At the r2SCAN on r2SCAN+rVV10 geometries level, a Cl atom (bonded to Mo, and to Rh of the surface; one of 2 alike) of intact adsorbed MoCl5 on bare (111)-oriented rhodium surface (coverage 1.01 per nm²) (remark: includes a rearrangement of the slab) shows a Bader atomic charge q(Cl) in the electronic ground state of -0.44 e, a Bader charge on core-ionised Cl, counting the hole's positive charge of 0.00 e and an extra electrons in the adsorbate's Bader volumes with the core hole relative to the ground state (overestimate of charge transfer) of 0.73.

At the r2SCAN on r2SCAN+rVV10 geometries level, a Cl atom (in Cl3Ti; bonded to Ti) of reacted TiCl4 (split into Cl3Ti (on Ge and Si) and Cl (on Si)) on adsorbate-free (100) surface of Si$_{0.5}$Ge$_{0.5}$ with p(2×2)-ordered tilted dimers (coverage 0.82 per nm²) (remark: one random arrangement of the alloy; other products may be lower; less sure, as electrons probably drifted into a level that the hole pulls down) shows a Bader charge on core-ionised Cl, counting the hole's positive charge of 0.08 e and an extra electrons in the adsorbate's Bader volumes with the core hole relative to the ground state (overestimate of charge transfer) of 0.53.

According to r²SCAN, Cl trapped at a vacancy of Si in Ni2Si (space group Pnma) (Cl next to 9 Ni) has a net Bader charge of chlorine of -0.59 e and a QTAIM atomic basin volume of Cl of 13.7 Å³.

According to r2SCAN on r2SCAN+rVV10 geometries, a Cl atom (in Cl3Hf; bonded to Hf) of reacted HfCl4 (split into Cl3Hf (on In and O) and Cl (on In)) on clean In$_2$O$_3$(111) (bixbyite, space group Ia-3) (coverage 0.56 per nm²) (remark: other products may be lower) has a Bader atomic charge q(Cl) in the electronic ground state of -0.60 e, a Bader charge on core-ionised Cl, counting the hole's positive charge of 0.11 e and an extra electrons in the adsorbate's Bader volumes with the core hole relative to the ground state (overestimate of charge transfer) of 0.27.

At the r2SCAN on r2SCAN+rVV10 geometries level, a Cl atom (in Cl2H2O2W; bonded to W; accepting an H bond from O) of the adsorbed product of the step O-WCl3(OH)* + H2O → O-WCl2(OH)2* + HCl (earlier: WCl5 binds at O-H and loses Cl as HCl, then H2O replaces the grafted group's Cl with OH, releasing HCl) on α-cristobalite SiO2(101) with 4.9 single silanols per nm² (coverage 0.61 per nm²) (remark: the product may have lower forms) shows a Bader atomic charge q(Cl) in the electronic ground state of -0.64 e, a Bader charge on core-ionised Cl, counting the hole's positive charge of 0.05 e and an extra electrons in the adsorbate's Bader volumes with the core hole relative to the ground state (overestimate of charge transfer) of 0.15.

According to r2SCAN on r2SCAN+rVV10 geometries, a Cl atom (bonded to Ta of the surface) of reacted InCl3 (split into Cl2In (on Ta) and Cl (on Ta)) on bare, distorted (100) surface of cubic TaN (coverage 0.65 per nm²) (remark: the thin slab distorts; the surface is metastable, as it has a lower form; other products may be lower) has a Bader atomic charge q(Cl) in the electronic ground state of -0.65 e, a Bader charge on core-ionised Cl, counting the hole's positive charge of 0.00 e and an extra electrons in the adsorbate's Bader volumes with the core hole relative to the ground state (overestimate of charge transfer) of 0.51.

According to r2SCAN on r2SCAN+rVV10 geometries, a Cl atom (bonded to Si, and to Hf of the surface; Cl-Si 2.14 Å, Cl-surface Hf 2.96 Å) of intact adsorbed SiMeCl3 on OH-terminated m-HfO$_2$($\bar{1}$11) (terminal OH: 2.3 nm⁻², bridging OH: 2.3 nm⁻²) (coverage 0.76 per nm²) (remark: at best metastable, as a reacted form is lower) has a Bader atomic charge q(Cl) in the electronic ground state of -0.74 e, a Bader charge on core-ionised Cl, counting the hole's positive charge of -0.01 e and an extra electrons in the adsorbate's Bader volumes with the core hole relative to the ground state (overestimate of charge transfer) of 0.15.

According to r2SCAN on r2SCAN+rVV10 geometries, a Cl atom (bonded to Cl) of intact adsorbed Cl2 on bare AlN(10-10) (coverage 1.08 per nm²) (remark: at best metastable, as a reacted form is lower) has a Bader atomic charge q(Cl) in the electronic ground state of -0.28 e, a Bader charge on core-ionised Cl, counting the hole's positive charge of 0.19 e and an extra electrons in the adsorbate's Bader volumes with the core hole relative to the ground state (overestimate of charge transfer) of 0.52.